First-principles data

r2SCAN+rVV10 predicts that tetragonal ordered Cd₀.₅Zn₀.₅Se in P4̄m2, tetragonal (+3% (001) biaxial strain, out-of-plane dimension fixed) has a hole eff. mass (directional harmonic avg.) of 0.241 mₑ.